Computed values

tetragonal LaInO [P4/nmm] was studied in r²SCAN, where its ratio of the second-greatest to the greatest of the three principal plasma energies equals 1, its share of sunlight that a flat surface absorbs equals 43 %, its transmittance of daylight through a film 200 nm thick equals 0.00 %, its plasmonic quality −ε1/ε2 at 555 nm equals 0.15, its reflectance at 555 nm equals 60 % and its contrast of the reflectance between polarisations at 555 nm equals 29 points.
TbPd2Si2 [I4/mmm] was studied in r²SCAN, where its ratio of the second-greatest to the greatest of the three principal plasma energies equals 0.69, its share of sunlight that a flat surface absorbs equals 39 %, its transmittance of daylight through a film 10 nm thick equals 43 %, its plasmonic quality −ε1/ε2 at 633 nm equals 0.47, its reflectance at 633 nm equals 59 % and its contrast of the reflectance between polarisations at 633 nm equals 21 points.
orthorhombic Pd6Se [Pnma] was studied in r2SCAN+rVV10, where its ratio of the second-greatest to the greatest of the three principal plasma energies equals 0.99, its share of sunlight that a flat surface absorbs equals 39 %, its transmittance of daylight through a film 10 nm thick equals 22 %, its plasmonic quality −ε1/ε2 at 633 nm equals 0.12, its reflectance at 633 nm equals 58 % and its contrast of the reflectance between polarisations at 633 nm equals 3 points.
C15b ZrCu5 was studied in r²SCAN, where its ratio of the second-greatest to the greatest of the three principal plasma energies equals 1, its share of sunlight that a flat surface absorbs equals 38 %, its transmittance of daylight through a film 10 nm thick equals 22 %, its plasmonic quality −ε1/ε2 at 800 nm equals 0.095, its reflectance at 800 nm equals 64 % and its contrast of the reflectance between polarisations at 800 nm equals 0 points.
orthorhombic TiPt4Zn3 [Pmma] was studied in r²SCAN, where its ratio of the second-greatest to the greatest of the three principal plasma energies equals 0.99, its share of sunlight that a flat surface absorbs equals 41 %, its transmittance of daylight through a film 10 nm thick equals 21 %, its plasmonic quality −ε1/ε2 at 633 nm equals 0.00, its reflectance at 633 nm equals 54 % and its contrast of the reflectance between polarisations at 633 nm equals 5 points.
hexagonal Ta5Ge3B [P6_3/mcm] was studied in r2SCAN+rVV10, where its ratio of the second-greatest to the greatest of the three principal plasma energies equals 0.80, its share of sunlight that a flat surface absorbs equals 41 %, its transmittance of daylight through a film 10 nm thick equals 22 %, its plasmonic quality −ε1/ε2 at 633 nm equals 0.00, its reflectance at 633 nm equals 56 % and its contrast of the reflectance between polarisations at 633 nm equals 9 points.
Within r²SCAN, orthorhombic Ho2Hg [Pnma] is found to have a ratio of the second-greatest to the greatest of the three principal plasma energies of 0.93, a share of sunlight that a flat surface absorbs of 45 %, a plasmonic quality −ε1/ε2 at 1550 nm of 0.00, a reflectance at 1550 nm of 59 % and a contrast of the reflectance between polarisations at 1550 nm of 5 points.
Within r²SCAN, orthorhombic NbWMo [Fmm2] is found to have a ratio of the second-greatest to the greatest of the three principal plasma energies of 0.98, a share of sunlight that a flat surface absorbs of 33 %, a transmittance of daylight through a film 200 nm thick of 0.00 %, a plasmonic quality −ε1/ε2 at 555 nm of 0.02, a reflectance at 555 nm of 57 % and a contrast of the reflectance between polarisations at 555 nm of 2 points.
orthorhombic ZrSb [Cmcm] was studied in r²SCAN, where its ratio of the second-greatest to the greatest of the three principal plasma energies equals 0.94, its share of sunlight that a flat surface absorbs equals 50 %, its transmittance of daylight through a film 10 nm thick equals 25 %, its plasmonic quality −ε1/ε2 at 633 nm equals 0.00, its reflectance at 633 nm equals 48 % and its contrast of the reflectance between polarisations at 633 nm equals 7 points.
tetragonal HfCo2Si2 [I4/mmm] was studied in r²SCAN, where its ratio of the second-greatest to the greatest of the three principal plasma energies equals 0.66, its share of sunlight that a flat surface absorbs equals 45 %, its transmittance of daylight through a film 10 nm thick equals 30 %, its plasmonic quality −ε1/ε2 at 633 nm equals 0.00, its reflectance at 633 nm equals 49 % and its contrast of the reflectance between polarisations at 633 nm equals 19 points.
Within r²SCAN, rhombohedral TmIr3Ge7 [R-3c] (remark: only rough, in a semimetal) is found to have a ratio of the second-greatest to the greatest of the three principal plasma energies of 1.
Within r²SCAN, orthorhombic Pd5Al2 [Ibam] is found to have a ratio of the second-greatest to the greatest of the three principal plasma energies of 0.99, a share of sunlight that a flat surface absorbs of 36 %, a transmittance of daylight through a film 10 nm thick of 27 %, a plasmonic quality −ε1/ε2 at 633 nm of 0.29, a reflectance at 633 nm of 57 % and a contrast of the reflectance between polarisations at 633 nm of 12 points.
Sr2Cu15Zn2 [R-3m] was studied in r²SCAN, where its ratio of the second-greatest to the greatest of the three principal plasma energies equals 0.82, its share of sunlight that a flat surface absorbs equals 24 %, its transmittance of daylight through a film 200 nm thick equals 0.00 %, its plasmonic quality −ε1/ε2 at 555 nm equals 0.81, its reflectance at 555 nm equals 63 % and its contrast of the reflectance between polarisations at 555 nm equals 1 points.
orthorhombic Sr3Ni4Zn4 [Immm] was studied in r²SCAN, where its ratio of the second-greatest to the greatest of the three principal plasma energies equals 0.85, its share of sunlight that a flat surface absorbs equals 37 %, its transmittance of daylight through a film 200 nm thick equals 0.00 %, its plasmonic quality −ε1/ε2 at 555 nm equals 0.36, its reflectance at 555 nm equals 61 % and its contrast of the reflectance between polarisations at 555 nm equals 2 points.
tetragonal BaIn2Al2 [I4/mmm] was studied in r²SCAN, where its ratio of the second-greatest to the greatest of the three principal plasma energies equals 1, its share of sunlight that a flat surface absorbs equals 40 %, its transmittance of daylight through a film 200 nm thick equals 0.00 %, its plasmonic quality −ε1/ε2 at 555 nm equals 0.08, its reflectance at 555 nm equals 61 % and its contrast of the reflectance between polarisations at 555 nm equals 0 points.
Within r²SCAN, orthorhombic Pd5In3 [Pbam] is found to have a ratio of the second-greatest to the greatest of the three principal plasma energies of 0.93, a share of sunlight that a flat surface absorbs of 34 %, a transmittance of daylight through a film 10 nm thick of 32 %, a plasmonic quality −ε1/ε2 at 633 nm of 0.63, a reflectance at 633 nm of 65 % and a contrast of the reflectance between polarisations at 633 nm of 8 points.
Within r²SCAN, WC-type NbN (remark: only rough, in a semimetal) is found to have a ratio of the second-greatest to the greatest of the three principal plasma energies of 1.
Within r²SCAN, tetragonal Ca7Sb3O2 [I4/mmm] is found to have a ratio of the second-greatest to the greatest of the three principal plasma energies of 1, a share of sunlight that a flat surface absorbs of 73 %, a plasmonic quality −ε1/ε2 at 1550 nm of 0.06, a reflectance at 1550 nm of 51 % and a contrast of the reflectance between polarisations at 1550 nm of 7 points.
Within r²SCAN, TmCuAl [P-62m] is found to have a ratio of the second-greatest to the greatest of the three principal plasma energies of 0.79, a share of sunlight that a flat surface absorbs of 41 %, a transmittance of daylight through a film 10 nm thick of 24.5 %, a plasmonic quality −ε1/ε2 at 555 nm of 0.05, a reflectance at 555 nm of 54 % and a contrast of the reflectance between polarisations at 555 nm of 1 points.
monoclinic UFeGe was studied in r²SCAN, where its ratio of the second-greatest to the greatest of the three principal plasma energies equals 0.79, its share of sunlight that a flat surface absorbs equals 46 %, its transmittance of daylight through a film 10 nm thick equals 21 %, its plasmonic quality −ε1/ε2 at 633 nm equals 0.00, its reflectance at 633 nm equals 52 % and its contrast of the reflectance between polarisations at 633 nm equals 4 points.
Within r²SCAN, tetragonal Sr7Bi3O2 [I4/mmm] is found to have a ratio of the second-greatest to the greatest of the three principal plasma energies of 1, a share of sunlight that a flat surface absorbs of 72 %, a transmittance of daylight through a film 10 nm thick of 69 %, a plasmonic quality −ε1/ε2 at 633 nm of 0.00, a reflectance at 633 nm of 22 % and a contrast of the reflectance between polarisations at 633 nm of 1 points.
Within r²SCAN, cubic Fe3Al [Fm-3m] is found to have a ratio of the second-greatest to the greatest of the three principal plasma energies of 1, a share of sunlight that a flat surface absorbs of 38 %, a transmittance of daylight through a film 200 nm thick of 0.00 %, a plasmonic quality −ε1/ε2 at 555 nm of 0.40, a reflectance at 555 nm of 60 % and a contrast of the reflectance between polarisations at 555 nm of 0 points.
tetragonal HgCd4 [I4/mmm] was studied in r²SCAN, where its ratio of the second-greatest to the greatest of the three principal plasma energies equals 1, its share of sunlight that a flat surface absorbs equals 18 %, its transmittance of daylight through a film 10 nm thick equals 13 %, its plasmonic quality −ε1/ε2 at 633 nm equals 1.09, its reflectance at 633 nm equals 81 % and its contrast of the reflectance between polarisations at 633 nm equals 3 points.
orthorhombic CaMgPd [Pnma] was studied in r²SCAN, where its ratio of the second-greatest to the greatest of the three principal plasma energies equals 0.94, its share of sunlight that a flat surface absorbs equals 30 %, its transmittance of daylight through a film 10 nm thick equals 40 %, its plasmonic quality −ε1/ε2 at 633 nm equals 1.25, its reflectance at 633 nm equals 74 % and its contrast of the reflectance between polarisations at 633 nm equals 3 points.
Within r2SCAN+rVV10, monoclinic K3Cu8Te2S4 [C2/m] is found to have a ratio of the second-greatest to the greatest of the three principal plasma energies of 0.49 and a share of sunlight that a flat surface absorbs of 74 %.
hexagonal SrNi2Ge [P6_3/mmc] was studied in r2SCAN+rVV10, where its ratio of the second-greatest to the greatest of the three principal plasma energies equals 1, its share of sunlight that a flat surface absorbs equals 43 % and its transmittance of daylight through a film 10 nm thick equals 39.2 %.
Within r2SCAN+rVV10, cubic Sc4Co7Ge6 [Im-3m] (remark: only rough, in a semimetal) is found to have a ratio of the second-greatest to the greatest of the three principal plasma energies of 0.72.
Within r²SCAN, orthorhombic Zr5Cu6 [Cmmm] is found to have a ratio of the second-greatest to the greatest of the three principal plasma energies of 0.94, a share of sunlight that a flat surface absorbs of 37 %, a transmittance of daylight through a film 10 nm thick of 29.5 %, a plasmonic quality −ε1/ε2 at 555 nm of 0.41, a reflectance at 555 nm of 57 % and a contrast of the reflectance between polarisations at 555 nm of 11 points.
hexagonal Pd2Ge [P-62m] was studied in r2SCAN+rVV10, where its ratio of the second-greatest to the greatest of the three principal plasma energies equals 0.82, its share of sunlight that a flat surface absorbs equals 44 %, its transmittance of daylight through a film 10 nm thick equals 17 %, its plasmonic quality −ε1/ε2 at 633 nm equals 0.00, its reflectance at 633 nm equals 53 % and its contrast of the reflectance between polarisations at 633 nm equals 0 points.
orthorhombic AcNiZn2 [Cmcm] was studied in r²SCAN, where its ratio of the second-greatest to the greatest of the three principal plasma energies equals 0.81, its share of sunlight that a flat surface absorbs equals 37 %, its transmittance of daylight through a film 10 nm thick equals 23 %, its plasmonic quality −ε1/ε2 at 300 nm equals 0.654, its reflectance at 300 nm equals 55 % and its contrast of the reflectance between polarisations at 300 nm equals 1 points.
rhombohedral Ni3TeSe [R3] was studied in r2SCAN+rVV10, where its ratio of the second-greatest to the greatest of the three principal plasma energies equals 1, its share of sunlight that a flat surface absorbs equals 39 %, its transmittance of daylight through a film 10 nm thick equals 31 %, its plasmonic quality −ε1/ε2 at 633 nm equals 0.40, its reflectance at 633 nm equals 59 % and its contrast of the reflectance between polarisations at 633 nm equals 2 points.
rhombohedral Y3Cu2Al7 [R-3m] was studied in r²SCAN, where its ratio of the second-greatest to the greatest of the three principal plasma energies equals 1, its share of sunlight that a flat surface absorbs equals 41 %, its transmittance of daylight through a film 10 nm thick equals 15.4 %, its plasmonic quality −ε1/ε2 at 555 nm equals 0.03, its reflectance at 555 nm equals 59 % and its contrast of the reflectance between polarisations at 555 nm equals 0 points.